First-principles data

tetragonal Fe₃Co₄Al [P4/mmm] by r²SCAN => largest site-resolved magnetic moment 3.07 μB, Js 1.90 T, magnitude of the spin polarization at the Fermi level 74 %, E(lowest non-FM order) − E(FM) 250 meV per magnetic atom
hexagonal FeIr₂Zn [P6̄m2] by r²SCAN => largest site-resolved magnetic moment 3.12 μB, Js 0.00 T, magnitude of the spin polarization at the Fermi level 0.00 %, E(lowest non-FM order) − E(FM) -58.9 meV per magnetic atom
EuZn7Ni8(CN)32 [C2] by r²SCAN (remark: the magnetic order is undecided) => largest site-resolved magnetic moment 6.63 μB, Js 0.06 T, E(lowest non-FM order) − E(FM) 0.0 meV per magnetic atom
monoclinic SrMnSiO₅ [C2/c] by r²SCAN => largest site-resolved magnetic moment 2.33 μB, Js 0.00 T, E(lowest non-FM order) − E(FM) -58 meV per magnetic atom
triclinic Y₂Bi₁₂PtRuO₂₄ [P1̄] by r²SCAN (remark: the magnetic order is undecided) => largest site-resolved magnetic moment 1.06 μB, Js 0.03 T, E(lowest non-FM order) − E(FM) 0.0 meV per magnetic atom
BaLa2Co2ThO8 [P4/mmm] by HSE => largest site-resolved magnetic moment 2.51 μB, Js 0.00 T
Cr11Se18 [P2/m] by r²SCAN => largest site-resolved magnetic moment 3.12 μB, Js 0.57 T, magnitude of the spin polarization at the Fermi level 98 %, E(lowest non-FM order) − E(FM) 4 meV per magnetic atom
triclinic CoTa₂F₁₂·2H₂O [P1̄] by r2SCAN+U+rVV10 (remark: the magnetic order is undecided) => largest site-resolved magnetic moment 2.63 μB, Js 0.14 T, E(lowest non-FM order) − E(FM) -1 meV per magnetic atom